Simulation summary

Compound & Symmetry & Theory & Result \\
\hline
Pd7AuP2 & I4/mmm & r2SCAN meta-GGA & Pd–P nearest-neighbor distance 2.36 Å; Pd–Au nearest-neighbor distance 2.80 Å \\
SrCaNi4Sn2 & P-6m2 & r2SCAN meta-GGA & Ni–Sn nearest-neighbor distance 2.52 Å; Ca–Ni nearest-neighbor distance 2.78 Å; Sr–Ni nearest-neighbor distance 2.98 Å \\
La5RhZn2 & Pbam & r2SCAN meta-GGA & La–Rh nearest-neighbor distance 2.64 Å; La–Zn nearest-neighbor distance 3.11 Å \\
Sr4AlNbO8 & P21/c & r2SCAN meta-GGA & Al–O nearest-neighbor distance 1.75 Å; Nb–O nearest-neighbor distance 1.89 Å; Sr–O nearest-neighbor distance 2.38 Å \\
La2RuGe3 & Fmmm & r2SCAN meta-GGA & Ru–Ge nearest-neighbor distance 2.42 Å; La–Ru nearest-neighbor distance 3.23 Å; La–Ge nearest-neighbor distance 3.24 Å \\
V8Mo4Cr & C2/m & r2SCAN meta-GGA & V–Cr nearest-neighbor distance 2.52 Å; V–Mo nearest-neighbor distance 2.54 Å; Mo–Mo nearest-neighbor distance 2.57 Å; V–V nearest-neighbor distance 2.58 Å \\
LiCa2IO6 & R-3 & r2SCAN meta-GGA & I–O nearest-neighbor distance 1.87 Å; Li–O nearest-neighbor distance 2.10 Å; Ca–O nearest-neighbor distance 2.34 Å \\
AgCu2GaS4 & Pmn21 & r2SCAN meta-GGA & Cu–S nearest-neighbor distance 2.26 Å; Ga–S nearest-neighbor distance 2.28 Å; Ag–S nearest-neighbor distance 2.47 Å \\
PdPtSb4 & P21/c & r2SCAN meta-GGA & Pd–Sb nearest-neighbor distance 2.69 Å; Pt–Sb nearest-neighbor distance 2.70 Å \\
Y3Pd2Ag3 & P-62m & r2SCAN meta-GGA & Y–Pd nearest-neighbor distance 2.90 Å; Ag–Ag nearest-neighbor distance 2.91 Å \\
MnVSb2O8 & Cmmm & r2SCAN+U & Mn–O nearest-neighbor distance 1.96 Å; Sb–O nearest-neighbor distance 1.97 Å; V–O nearest-neighbor distance 2.00 Å \\
SmRuSi & P4/nmm & r2SCAN meta-GGA & Ru–Si nearest-neighbor distance 2.43 Å; Sm–Ru nearest-neighbor distance 3.01 Å \\
CsCuThSe3 & Cmcm & r2SCAN+rVV10 & Cu–Se nearest-neighbor distance 2.45 Å; Th–Se nearest-neighbor distance 2.88 Å; Cs–Se nearest-neighbor distance 3.58 Å \\
K2AgMgF6 & P4/mmm & r2SCAN meta-GGA & Mg–F nearest-neighbor distance 1.95 Å; Ag–F nearest-neighbor distance 2.05 Å; K–F nearest-neighbor distance 2.85 Å \\
MnCr2TiSe6 & R3 & r2SCAN meta-GGA & Ti–Se nearest-neighbor distance 2.53 Å; Cr–Se nearest-neighbor distance 2.54 Å; Mn–Se nearest-neighbor distance 2.58 Å \\
Cs3BP2 & C2/c & r2SCAN+rVV10 & B–P nearest-neighbor distance 1.77 Å; Cs–B nearest-neighbor distance 3.36 Å \\